DFT results

At the r2SCAN+rVV10 level, PH3 on am-InGaZnO4 with a surface OH concentration of 6.9×10¹⁴ cm⁻² (molecularly adsorbed at 0.86 per nm²) (remark: one small patch, and a learned potential made the glass; the surface is metastable, as it has a lower form) shows a shortest P_ads–Ga_surf bond distance of 2.74 Å and a maximum change in P–H bond length upon adsorption of -0.013 Å.